Computed values

| Formula | Space group | System | Theory | Remark | Result |
|---|---|---|---|---|---|
| InGaZnO4 | P2/m | vacancy of O next to interstitial H, an ordered alloy | DFT-HSE06 | v_O–H_i(+3) may not be converged | metastable ε(3+/2+) − E_v 2.56 eV; metastable E_c − ε(3+/2+) 0.42 eV |
| CoPd2Pt | P4mm, No. 99 | (101) surface plane, outermost layer Pd, subsurface Co | DFT-r2SCAN | - | WF 4.70 eV |
| NaFe(SO4)F·2H2O | P21/m, No. 11 | (001) surface plane, outermost layer O, subsurface O and 2 H | r2SCAN+U | - | surface energy 0.25 J m⁻² |
| Ni2GaO4 | Fd-3m, No. 227 | (111) surface plane, outermost layer half a plane of Ni, subsurface Ga | DFT-r2SCAN | - | WF 4.05 eV |